Computed values

With r2SCAN meta-GGA, we obtain for cubic Ti₂CrN₄ (Fd3̄m, No. 227) a crystallographic density Dx of 4.63 g/cm^3, a formation energy with respect to competing phases of 254 meV atom⁻¹, a cohesive energy of 5.70 eV atom⁻¹ and a Fermi-level density of states of 0.28 per eV per atom.

With r2SCAN meta-GGA, we obtain for CmFe2 (Fd-3m) a crystallographic density Dx of 11.87 g/cm^3, a formation energy with respect to competing phases of 42 meV atom⁻¹, a cohesive energy of 4.33 eV atom⁻¹ and a Fermi-level density of states of 0.64 per eV per atom.

Calculations on RhVOF4 (P1) with r2SCAN+U yield a crystallographic density Dx of 4.90 g/cm^3 and a formation energy with respect to competing phases of 26 meV atom⁻¹.

Calculations on monoclinic HfMnLaO₅ (C2, No. 5) with r2SCAN+U yield a crystallographic density Dx of 7.79 g/cm^3, a formation energy with respect to competing phases of 68 meV atom⁻¹ and a Fermi-level density of states of 0.04 per eV per atom.

With r2SCAN+rVV10, we obtain for triclinic VTaSbTe₆ (P1, No. 1) a crystallographic density Dx of 7.00 g/cm^3, a formation energy with respect to competing phases of 44 meV atom⁻¹, a cohesive energy of 3.78 eV atom⁻¹ and a Fermi-level density of states of 0.21 per eV per atom.

With r2SCAN meta-GGA, we obtain for Sr2NbVO6 (I41/amd) a crystallographic density Dx of 5.54 g/cm^3, a formation energy with respect to competing phases of 15 meV atom⁻¹ and a cohesive energy of 6.30 eV atom⁻¹.

With r2SCAN+rVV10, we obtain for monoclinic IrSbTe₄ (P2₁, No. 4) a crystallographic density Dx of 7.61 g/cm^3, a formation energy with respect to competing phases of 80 meV atom⁻¹ and a cohesive energy of 3.57 eV atom⁻¹.

Calculations on orthorhombic ScAg₂SbO₅ (Pnna, No. 52) with r2SCAN+rVV10 yield a crystallographic density Dx of 6.61 g/cm^3, a formation energy with respect to competing phases of 76 meV atom⁻¹ and a cohesive energy of 4.79 eV atom⁻¹.

Calculations on monoclinic HfBa₃Se₅ (C2/c, No. 15) with r2SCAN meta-GGA yield a crystallographic density Dx of 5.76 g/cm^3, a formation energy with respect to competing phases of 8 meV atom⁻¹ and a cohesive energy of 4.93 eV atom⁻¹.

Calculations on cubic SbTe₃ (Im3̄m, No. 229) with r2SCAN+rVV10 yield a crystallographic density Dx of 6.68 g/cm^3, a formation energy with respect to competing phases of 123 meV atom⁻¹, a cohesive energy of 2.53 eV atom⁻¹ and a Fermi-level density of states of 0.53 per eV per atom.

With r2SCAN meta-GGA, we obtain for tetragonal PdSi₃ (I4̄m2, No. 119) a crystallographic density Dx of 4.29 g/cm^3, a formation energy with respect to competing phases of 40 meV atom⁻¹, a cohesive energy of 4.74 eV atom⁻¹ and a Fermi-level density of states of 0.12 per eV per atom.

With r2SCAN+rVV10, we obtain for monoclinic CrPdSe₃ (Pm, No. 6) a crystallographic density Dx of 6.64 g/cm^3, a formation energy with respect to competing phases of 42 meV atom⁻¹, a cohesive energy of 3.81 eV atom⁻¹ and a Fermi-level density of states of 0.35 per eV per atom.

Calculations on rhombohedral Hg₂Na₂Te₃ (R3̄m, No. 166) with optB86b-vdW yield a crystallographic density Dx of 6.38 g/cm^3, a formation energy with respect to competing phases of 37 meV atom⁻¹ and a Fermi-level density of states of 0.02 per eV per atom.

Calculations on orthorhombic YC (Cmc2₁, No. 36) with r2SCAN+rVV10 yield a crystallographic density Dx of 5.04 g/cm^3, a formation energy with respect to competing phases of 41 meV atom⁻¹, a cohesive energy of 6.46 eV atom⁻¹ and a Fermi-level density of states of 0.34 per eV per atom.

With r2SCAN meta-GGA, we obtain for tetragonal AlIn₂N₂ (P4₂/mmc, No. 131) a crystallographic density Dx of 5.19 g/cm^3, a formation energy with respect to competing phases of 350 meV atom⁻¹, a cohesive energy of 3.94 eV atom⁻¹ and a Fermi-level density of states of 0.26 per eV per atom.

With r2SCAN+U, we obtain for cubic Fe₃RbO₅ (Fm3̄, No. 202) a crystallographic density Dx of 3.71 g/cm^3 and a formation energy with respect to competing phases of 148 meV atom⁻¹.